DFT results

isolated slab with 6 metal-atom layers built from bulk ferroelectric Pca21 ZrO₂ in the (001) orientation, [001] polar axis, 1×2 in-plane cell, 2 × (OH⁻ added to the positive side, H⁺ to the negative side), 1 × Zr→Zn substitution and 1 × O vacancy in each 53 Å² cell, dopants at mid-thickness by r2SCAN+rVV10 (remark: not checked against measurements; the doped film is only metastable) -> dopant-induced mean bond-vector change of cation layer 1 (layers counted from the polarization's positive face) 0.02 angstrom, dopant-induced mean bond-vector change of cation layer 2 (layers counted from the polarization's positive face) 0.04 angstrom, dopant-induced mean bond-vector change of cation layer 3 (layers counted from the polarization's positive face) 0.17 angstrom, dopant-induced mean bond-vector change of cation layer 4 (layers counted from the polarization's positive face) 0.38 angstrom, dopant-induced mean bond-vector change of cation layer 5 (layers counted from the polarization's positive face) 0.56 angstrom, dopant-induced mean bond-vector change of cation layer 6 (layers counted from the polarization's positive face) 0.50 angstrom
unsupported 6-cation-layer HfO₂ (001) slab cleaved from the antipolar Pbca phase, indexed on a 10.0 × 5.2 × 5.0 Å cell, clean surfaces, 1 Si substituting for Hf per 52 Å² cell, dopants in the subsurface cation layer by r2SCAN+rVV10 (remark: not checked against measurements; includes a lasting rearrangement of the host) -> mean doping-induced bond-vector change in cation layer 1 from the dopant-side face 0.67 angstrom, mean doping-induced bond-vector change in cation layer 2 from the dopant-side face 0.41 angstrom, mean doping-induced bond-vector change in cation layer 3 from the dopant-side face 0.12 angstrom, mean doping-induced bond-vector change in cation layer 4 from the dopant-side face 0.05 angstrom, mean doping-induced bond-vector change in cation layer 5 from the dopant-side face 0.02 angstrom, mean doping-induced bond-vector change in cation layer 6 from the dopant-side face 0.01 angstrom
freestanding ZrO₂ membrane with (001) faces and 6 cation layers, derived from the monoclinic P21/c polymorph, 2×1 cell, bare, Nb–N codoped (1 Nb for Zr, 1 N for O) per 54 Å² cell, dopants in the second cation layer by r2SCAN+rVV10 (remark: not checked against measurements) -> mean doping-induced bond-vector change in cation layer 1 from the dopant-side face 0.21 angstrom, mean doping-induced bond-vector change in cation layer 2 from the dopant-side face 0.24 angstrom, mean doping-induced bond-vector change in cation layer 3 from the dopant-side face 0.08 angstrom, mean doping-induced bond-vector change in cation layer 4 from the dopant-side face 0.03 angstrom, mean doping-induced bond-vector change in cation layer 5 from the dopant-side face 0.01 angstrom, mean doping-induced bond-vector change in cation layer 6 from the dopant-side face 0.01 angstrom
freestanding ZrO₂ membrane with (001) faces and 6 cation layers, derived from the monoclinic P21/c polymorph, bare 2×1 supercell of 54 Å² with 1 Ge substituting for Zr, dopants at mid-film by r2SCAN+rVV10 (remark: not checked against measurements; the doped film is only metastable) -> mean change on doping in the bond vectors of cation layer 1, counted from the surface, mean of both faces 0.06 angstrom, mean change on doping in the bond vectors of cation layer 2, counted from the surface, mean of both faces 0.09 angstrom, mean change on doping in the bond vectors of cation layer 3, counted from the surface, mean of both faces 0.14 angstrom